DFT results

Ag6ZnTl (space group P4/mmm, tetragonal); PET-OMAD-S (machine-learned potential); C44: 33.54 GPa
Cd2SSe (space group P3m1), P3m1 order with 17% unlike pairs; PBEsol; total energy with respect to the P3m1 configuration with 33% unlike-atom pairs: -0.313 meV/atom
SnWS4 (space group Imma, orthorhombic); r2SCAN; theoretical energy band gap: 0.00 eV
RuNiAl2 (space group P4/mmm, tetragonal); SevenNet-l3i5 (machine-learned potential); G_Hill: 41.29 GPa; Hill-averaged Young's modulus: 114.8 GPa; C11: 256.4 GPa; C12: 140.7 GPa; C13: 140.0 GPa; C33: 210.9 GPa
AlScSi2O7 (space group C2, monoclinic); SevenNet-0 (machine-learned potential); lowest optical-branch frequency at the BZ center (negative for an imaginary mode): 125.1 cm⁻¹
TiWO5 (space group Pmn21, orthorhombic); PBE; maximum first-shell W–neighbour separation r_max: 2.144 Å
Pd2CuAg (space group C2/m, monoclinic); PBE; V/N: 15.1 Å³ per atom
Pd3Ni3In2Sb2 (space group Pmm2); LDA; theoretical energy band gap: 0.00 eV